First-principles data

Zr3Ir2Zn3 (space group P-62m) by r²SCAN => mean Bader charge (Zr) 1.62 e, mean Bader charge (Ir) -1.91 e, mean Bader charge (Zn) -0.34 e
tetragonal Cr$_{2}$RuIr$_{9}$ (space group P4/mmm) by r²SCAN => mean Bader charge (Cr) 1.14 e, mean Bader charge (Ru) 0.40 e, mean Bader charge (Ir) -0.30 e
orthorhombic BaBeTh$_{2}$N$_{4}$ (space group Cmcm) by r²SCAN => calculated least direct gap with spin-orbit coupling 1.32 eV
HfMgP2 (space group R-3m, #166) by r²SCAN => interband ε2 (0.5 eV) 0.73, interband ε2 (0.75 eV) 0.26, interband ε2 (1 eV) 0.17, interband ε2 (1.25 eV) 1.6, interband ε2 (1.5 eV) 16, interband ε2 (2 eV) 25
tetragonal Hf$_{2}$ZrNb (space group P4/mmm) by r²SCAN => absorption of a small sphere in water (400 to 700 nm) 21 μm²/μm³, absorption of a small sphere in water (700 to 1350 nm) 3.9 μm²/μm³
rhombohedral GeVTe$_{3}$ (space group R$\bar{3}$) by r2SCAN+rVV10 => field gradient Vzz (Ge) -6.34 ×10²¹ V/m², field gradient's asymmetry (Ge) 0.34, quadrupole coupling size (Ge) 30.1 MHz, highest NQR line (Ge) 4.96 MHz, field gradient Vzz (V) -4.62 ×10²¹ V/m², field gradient's asymmetry (V) 0.86
monoclinic Ba$_{2}$Rh$_{2}$In (space group C2/c) by r²SCAN => shear modulus 19.4 GPa, Young's modulus 52.0 GPa, Poisson ratio 0.34, density 7.34 g/cm³, hydrostatic bulk modulus 52.6 GPa, universal anisotropy index 0.22
orthorhombic CaScHf$_{2}$N$_{4}$ (space group Imma) by r²SCAN => quadrupole coupling size (Sc) 4.25 MHz, highest NQR line (Sc) 0.895 MHz
monoclinic C$_{7}$H$_{6}$BNO$_{3}$ (space group P2$_{1}$/c) by r2SCAN+rVV10 => calculated least direct gap 3.50 eV
monoclinic Na$_{8}$Ga$_{2}$O$_{7}$ (space group P2$_{1}$/c) by r²SCAN => electron mass (at 7° from a) 0.39 m_e, electron mass (across that direction) 0.40 m_e
monoclinic La$_{2}$RhPd (space group P2$_{1}$/m) by r²SCAN => plasma frequency 4.20 eV, rms Fermi velocity 5.30 ×10⁵ m/s, resistivity times mean free path 15.6 ×10⁻¹⁶ Ω m², lowest plasma frequency 3.71 eV, highest plasma frequency 4.58 eV, resistivity times mean free path along best axis 13.3 ×10⁻¹⁶ Ω m²
trigonal LaGeSbO$_{6}$ (space group P312) by HSE => calculated least direct gap 5.72 eV, calculated band gap with spin-orbit coupling 5.52 eV, calculated least direct gap with spin-orbit coupling 5.69 eV